Calculated properties

rutile (TiO2), P dopant on an O site (P_O), 1 out of 16 by PBE+U → largest spin moment on one atom 0.629 μB